First-principles data

When the reaction Hf-O + CH3OH → Hf-OCH3 + H-O of one molecule with one Hf-O bond in HfO2 glass (at one 2.25 Å bond picked for a low product, with the attacked Hf bonded to 6 O, and the leaving O to 3 Hf at angles of 106° and 140° to the bond, in the product) is calculated with r²SCAN+rVV10 (remark: a learned potential made the glass; other bonds change too; the molecule splits at another bond first; the attacked bond doesn't fully break), the net Bader charge of the hafnium atom under attack is 2.59 e, the Bader effective charge of the departing O atom is -1.33 e, the AIM charge on the oxygen atom from the reactant molecule is -1.27 e and the Bader charge of the transferred hydrogen is 0.63 e.

When the reaction Hf-O + H2O → Hf-OH + H-O of one molecule with one Hf-O bond in amorphous Hf2Si2O5N2 (at one 2.21 Å bond picked for a low transition state, with the attacked Hf bonded to 6 O, and the leaving O to 3 Hf at angles of 99° and 137° to the bond, before the molecule comes) is calculated with r²SCAN+rVV10 (remark: a learned potential made the glass), the net Bader charge of the hafnium atom under attack is 2.64 e and the Bader effective charge of the departing O atom is -1.29 e.

When the reaction Hf-O + NH3 → Hf-NH2 + H-O of one molecule with one Hf-O bond in amorphous HfSiO4 (at one 2.07 Å bond picked as typical, with the attacked Hf bonded to 6 O, and the leaving O to 1 Si and 2 Hf at angles of 100° and 141° to the bond, in the product) is calculated with r²SCAN+rVV10 (remark: a learned potential made the glass; other bonds change too; the attacked bond doesn't fully break), the net Bader charge of the hafnium atom under attack is 2.67 e, the Bader effective charge of the departing O atom is -1.40 e, the AIM charge on the nitrogen atom from the reactant molecule is -1.39 e and the Bader charge of the transferred hydrogen is 0.66 e.

We ran r²SCAN+rVV10 on the reaction Hf-O + HF → Hf-F + H-O of one molecule with one Hf-O bond in HfAl2O5 glass (before exposure to the molecule, at a single typical 2.12 Å bond, target Hf 8-fold coordinated by O, leaving O 3-fold by Hf at 90° and 95° to the bond) (remark: a learned potential made the glass) and found that its net Bader charge of the hafnium atom under attack is 2.58 e and its Bader effective charge of the departing O atom is -1.30 e.